outward migration of carbon at Nb(110) (carbon at 1.6 atoms per nm², moving from its lowest energy minimum at depths of 2.15 to 4.3 Å to its lowest at depths up to 2.15 Å) was studied in rev-vdW-DF2 + harmonic transition-state theory, where its log₁₀(k/s⁻¹) at 200 °C equals -5.4, its log₁₀(k/s⁻¹) at 300 °C equals -2.2 and its log₁₀(k/s⁻¹) at 400 °C equals 0.1.

Within r²SCAN ΔSCF on r²SCAN+rVV10 geometries, a C atom (bonded to 3 C and Pt) of intact adsorbed Pt(MeCp)Me3 on clean amorphous InGaZnO₄ surface (surface coverage 0.86 nm⁻²) (remark: its lab check passed, but had no case like this; one small patch, and a learned potential made the glass) is found to have a C 1s BE (vs. E_vac of the adsorbate-free surface, one-point calibration to experiment) of 291.06 eV.

The band of the antisymmetric Si-H stretch of SiH2 bonded to two Si (one mode per cell) at the reacting site before the step SiH2* → Si* + H2(g) (bridging the two atoms of one dimer (Si and Si)) on slab of Si(001) with an otherwise unterminated 2×1 surface (2.4 nm² per periodic cell) was studied in r²SCAN+rVV10, where its vibrational frequency in the harmonic approximation equals 2227 1/cm, its ν_anh (Morse estimate) equals 2149 1/cm and its harmonic wavenumber after deuteration (H → D) equals 1612 1/cm.

Within HSE, O-vacancy defect near the interface of an amorphous Al₂O₃ film on amorphous InGaZn₄O₇ (in the amorphous Al₂O₃, 0.4 Å away from interface 2) (remark: one site in one model; shallow levels aren't counted; a nearby site is lower; a lower state of another sort isn't counted; includes a wider rearrangement of the stack; a lower structure may be missing) is found to have a stable charge state across the a-InGaZn₄O₇ band gap of 2 e.

The etch step *Zr + *OH + HF(g) + HF(g) → *Zr-F + HF(g) + H2O(g) (HF turning OH into H2O, with a second HF as the proton's relay) on ZrO₂(1̄11) in the monoclinic phase, hydroxylated with 4.5 bridge-site OH per nm² (1.33 nm² slab cell) was studied in HSE06-D3(BJ)//r²SCAN+rVV10 (remark: not checked against measurements; no saddle was found; the barrier from the intact adsorbed state is unknown), where its overall barrier including desorption (largest rise from any state to a later one) equals 1.89 eV.

Within transition-state theory on PBEsol, a lone Cu adatom at a square-microfaceted A step on Rh(111) (remark: the same calculation in r2SCAN+rVV10 missed its lab check on barriers) is found to have a terrace hopping rate per path at 25 °C of 2e+10 s⁻¹ and a terrace hopping rate per path at 100 °C of 5e+10 s⁻¹.

Within optB88-vdW//rev-vdW-DF2, C₂H₆_ads → C₂H₅_ads + H_ads on silicon-terminated tetragonal MoSi₂(112) (remark: the same calculation in rev-vdW-DF2 missed its lab check) is found to have an Ea from the adsorbed reactant of 1.47 eV and an Ea,app (from the gas-phase reactant) of 1.18 eV.

Within r²SCAN, (Mg, Mo) co-doped layered hexagonal AlN with 12.5% Mg and 4.17% Mo on the cation sites, layers held flat (fully relaxed Al₄₀Mg₆Mo₂N₄₈ supercell, one special quasi-random structure) (remark: the same calculation in HSE06 missed its lab check) is found to have a theoretical electronic band gap (counting any defect levels) of 0.6 eV.

Within DD-PBE0 on HSE06 geometries, the Mg–vacancy complex (Mg_Hf–Va_O) in m-hafnium(IV) oxide (charge +1, spin 1/2, on the O site with 3 Hf at a mean 2.08 Å, about C1 symmetry, nucleus: Hf with 7 O at 2.08 to 2.29 Å, 3.88 Å from the atom with the most spin) (remark: this charge is never the stable one) is found to have a spin density integrated over the atom's Voronoi cell of -0.002 electrons.

A Si dangling bond (backed by two Si and one O) (charge 0; spin moment 1 μB; 0.5 Å into the Si from the Si/SiO2 interface at the channel's lower face; nearest its centre are Si at 0.0 Å, O at 1.7 Å and Si at 2.3 Å) in a stack of Al₂O₃-on-SiO₂ dielectric stack on the (001) surface of silicon was studied in PBEsol on HSE06 geometries (remark: atoms' shifts narrowly missed their lab check; one small model of the interface), where its defect-induced O 1s core-level binding energy shift (initial-state approximation, mean of 2 atoms at 4.0 Å from the defect centre) equals -0.01 eV and its initial-state shift in the 2p binding energy of one silicon atom caused by the defect centered 4.1 Å away equals 0.02 eV.

Within r²SCAN+rVV10, HNMe2 adsorbed on bare α-Al2O3(0001) (0.73 intact molecules per nm²) is found to have a shortest interfacial N-Al bond, adsorbate N to substrate Al of 1.96 Å, a largest change in carbon-nitrogen bond length on adsorption of 0.029 Å and a largest change in carbon-hydrogen bond length on adsorption of -0.011 Å.

A C atom (in a molecule with no bond to the surface; bonded to H and 2 C; one of 4 alike) of intact adsorbed benzotriazole on amorphous SiO₂ surface at a coverage of 4.1 Si-CH₃ groups per nm² (surface coverage 0.69 nm⁻²) was studied in r²SCAN ΔSCF on r²SCAN+rVV10 geometries (remark: not checked against measurements; one small patch, and a learned potential made the glass), where its core-level C 1s binding-energy shift (relative to C bonded to H and 2 C in gaseous benzotriazole, 1.38 and 1.41 Å from its heavy neighbours) equals -1.31 eV, its initial-state part of the C 1s shift (relative to C bonded to H and 2 C in gaseous benzotriazole, 1.38 and 1.41 Å from its heavy neighbours) equals -0.47 eV and its final-state (screening) part of the C 1s shift (relative to C bonded to H and 2 C in gaseous benzotriazole, 1.38 and 1.41 Å from its heavy neighbours) equals -0.84 eV.

An O atom (bonded to 2 Ga and 1 Zn at 1.84 to 1.94 Å) in a-InGaZnO (In:Ga:Zn = 1:3:2) (pristine, quenched model 2) was studied in HSE06 on r²SCAN geometries (remark: such values missed their lab check; a learned potential made the glass), where its C_Q(¹⁷O) equals 4.69 MHz.

Within transition-state theory on rev-vdW-DF2//r²SCAN+rVV10, the reaction Ru(dmbd)(CO)3 → Ru(dmbd)(CO)2* + CO* (Ru(dmbd)(CO)3 = tricarbonyl(2,3-dimethylbutadiene)ruthenium) at a full inhibitor layer of aniline (bound by aniline → C6H6N* + ½ H2; 4.5 per nm²), less one molecule per cell, on bare TiN(100) (1.78 nm² cell, gas at 10 Pa) (remark: not checked against measurements; with estimated vibrations) is found to have an Ea(from adsorbed state, 250 °C) in the Arrhenius rate law of 1.25 eV, a log10 of the surface reaction rate constant relative to the adsorbed state, k in s⁻¹, T = 250 °C of 1.0 and a log10 of the gross forward rate per site in s⁻¹ at 250 °C, not corrected for the reverse reaction of -12.2.

Within rev-vdW-DF2, substitutional O at the Si site 4.4 Å below the Co/Si-terminated CoSi(100) surface (O does not stay on-site when relaxed) (remark: this method missed its lab check on pure metals; the clean slab may be magnetic) is found to have an energy to replace one silicon atom with oxygen, using gaseous H₂O minus H₂ as the source and solid silicon as the sink of 3.86 eV.

the reaction CNC(CH3)(O)NC* → CH3C(O)NC* + CN* on Ni(111) was studied in harmonic transition-state theory on r²SCAN+rVV10//rev-vdW-DF2 (remark: the same calculation in rev-vdW-DF2 missed its lab check on barriers), where its base-10 logarithm of the forward reaction rate constant in s⁻¹ at 200 °C equals 12.9, its base-10 logarithm of the forward reaction rate constant in s⁻¹ at 300 °C equals 13.0, its base-10 logarithm of the forward reaction rate constant in s⁻¹ at 400 °C equals 13.0 and its base-10 logarithm of the per-site reverse rate constant in s⁻¹ at 300 °C and unit coverages equals 3.8.